Computed values

According to transition-state theory on HSE06-D3(BJ)//r²SCAN+rVV10, the reaction O-H* + HfCl4 → O-HfCl3* + HCl at a full inhibitor layer of (tert-butyl)(dimethylamino)dimethylsilane (bound by SiMe2(tBu)(NMe2) + H* → SiC6H15* + C2H7N; 2.1 per nm²), less one molecule per cell, on amorphous SiO2 with 4.1 OH per 100 Å² of surface (at a gas pressure of 10 Pa, in a 1.45 nm² simulation cell) (remark: not checked against measurements; one patch of a glass that a learned potential made; the slab has a lower form; with estimated vibrations) has a log10 of the site-normalised net rate (s⁻¹) at 150 °C, parallel reactions not considered of 4.2, a log10 of the site-normalised net rate (s⁻¹) at 250 °C, parallel reactions not considered of 4.1 and a log10 of the site-normalised net rate (s⁻¹) at 350 °C, parallel reactions not considered of 4.0.